Crystal, System, Theory, Remark, "Zr 3d5/2 binding energy (referenced to the vacuum level of the adsorbate-free surface, calibrated to one measured line) [eV]"
bare monoclinic ZrO2(-111), "surface Zr atom (bonded to 6 O, and to Cl of the adsorbate; 1.3 Å below the adsorbate-free surface's top heavy atom; one of 3 alike) beside reacted SiMe2Cl2 (split into C2H6ClSi (on O and Zr) and Cl (on Zr)), coverage 0.75 per nm²", r2SCAN ΔSCF on r2SCAN+rVV10 geometries, "its lab check passed, but had no case like this; its calibration, in a metal, may not carry over; other products may be lower; less sure for a transition metal in a compound", 186.81